DFT results

| formula | symmetry | case | functional | remark | result |
|---|---|---|---|---|---|
| ScZrTe | #129 | In substituting for Sc (In<sub>Sc</sub>), 1/8 substitution | HSE06 | - | average DOS within approximately ±0.4 eV of the Fermi level 0.588 states/eV per atom |
| CaPb<sub>2</sub>O<sub>2</sub>Cl<sub>2</sub> | - | Sb substituting for Pb (Sb<sub>Pb</sub>) in a sheet, 1/10 substitution | PBEsol | doubtful | ionization potential 4.00 eV |
| YMn2Si2 | I4/mmm | (100) surface, 5.8 Å film | HSE12 | - | calculated electronic band gap 0.00 eV |
| Pt<sub>2</sub>Al | - | (100) slab, ~11 Å thick, outermost Pt replaced by Au | HLE17 | - | vacuum work function 5.23 eV |
| Sc<sub>4</sub>FeCo<sub>3</sub> | #139 | (100) slab, film thickness 10.8 Å | r2SCAN | - | mean distance to the closest neighbouring atom 2.623 Å; film thickness measured between the outermost atomic centers 9.186 Å; smallest interatomic separation 2.510 Å |
| Ti<sub>3</sub>VWC<sub>5</sub> | #160 | P substituting for C (P<sub>C</sub>) (site 4 of 5), 1/20 substitution | r2SCAN | - | average DOS within approximately ±0.4 eV of the Fermi level 0.281 states/eV per atom |
| Au<sub>3</sub>Ag<sub>2</sub>In<sub>3</sub> | #193 | (10-11) slab, film thickness 11.0 Å | r2SCAN | - | vacuum work function 4.37 eV |
| SrMg<sub>2</sub>In<sub>9</sub> | #123 | neutral Sr on the In site (Sr<sub>In</sub>) (site 3 of 4), 24-atom simulation cell | r2SCAN+D3(BJ)-ATM+SOC | - | average DOS within approximately ±0.4 eV of the Fermi level 0.405 states/eV per atom |
| Nb<sub>4</sub>ZnSi | #124 | - | optB88-vdW | - | average DOS within approximately ±0.4 eV of the Fermi level 0.736 states/eV per atom |
| Ba<sub>2</sub>Pd<sub>6</sub>GaAs | #166 | neutral Pd-site vacancy (V<sub>Pd</sub>), 30-atom simulation cell | PBEsol | - | average DOS within approximately ±0.4 eV of the Fermi level 0.353 states/eV per atom |
| In<sub>2</sub>BNP<sub>2</sub> | #156 | - | optB88-vdW | - | average DOS within approximately ±0.4 eV of the Fermi level 0.096 states/eV per atom |
| Ag<sub>5</sub>F<sub>6</sub> | #12 | neutral Ag-site vacancy (V<sub>Ag</sub>) (site 2 of 3), 33-atom simulation cell | SOGGA | - | average DOS within approximately ±0.4 eV of the Fermi level 0.488 states/eV per atom |